Compound; Symmetry; Functional; Remark; Bulk modulus B_0 [GPa]
AlGa3P2Sb2; C2; GGA-PBEsol; -; 67
HfTiTaSn; P4mm; PET-OMat-S (machine-learned potential); -; 125
Pb₃P₄; P4̄3m; GGA-PBEsol; -; 21
Cd2AlPN4; Pmn21; PET-OMat-S (machine-learned potential); -; 154
CaZn3O4; P-4m2; BLYP; -; 126
Mg4ZnSe5; I4/m; GGA-PBEsol; -; 67
SrPdAg₄; P6̄m2; HSE; -; 69
Ba₂Sr₂AsBiO; Imm2; vdW-DF3-opt2; -; 39
CaIr₂BP; I4mm; PET-OMat-S (machine-learned potential); -; 79
NbV₃O₁₀; P1; HSE; -; 15
Ba₂Ag₂Al; Immm; HSE; -; 25
SrCo2Pb2; I4/mmm; GGA-PBEsol; -; 69
K₂CdThTe₄; P2/m; GGA-PBEsol; -; 27
NbPdGa; P6₃/mmc; GGA-PBEsol; -; 185
NiCu₂Pt; P4/mmm; PET-OMat-S (machine-learned potential); -; 180
Zn₅Tl₂S₈; I4̄m2; GGA-PBEsol; -; 55
Na2Li3InO4; C2; HSE; -; 66
epsilon-Fe2N-type V₂C; -; PET-OMAD-S (machine-learned potential); -; 232
W₂GaP; P4mm; HSEsol; -; 206
BaMn₂P₂O; P4/mmm; SevenNet-l3i5 (machine-learned potential); -; 101
NaAgLiRhH₆; P3m1; GGA-PBEsol; -; 19
TaMo₃; P4/mmm; r²SCAN; -; 257
Be2Hg2STe3; Pmm2; PET-MAD-S 1.6 (machine-learned potential); -; 51
SrAlGaGe₂; I4̄m2; r²SCAN; doubtful: it relaxed to a cell whose proportions differ from the given one's by over 8%; 49
Sr₂Ca₂I₃Br₅; Cm; rVV10; -; 15
Ba₄N₂FI; R3̄m; HSE; -; 43
Pd7Zn; Fm-3m; PET-OMAD-S (machine-learned potential); -; 183
ScRuNiIn; F4̄3m; PET-OMat-S (machine-learned potential); -; 138
FeInF₆; R3̄; GGA-PBEsol; not the ground state; 18
Cu₂ZnSnSeS₃; Cm; MACE-MPA-0 (machine-learned potential); -; 61
ordered Mg₀.₇₅Hg₀.₂₅O; Imm2; MACE-MPA-0 (machine-learned potential); doubtful: the cell is unstable against strain in DFT; 101
RhPt₄Au₄; I4/mmm; PET-OMat-S (machine-learned potential); -; 189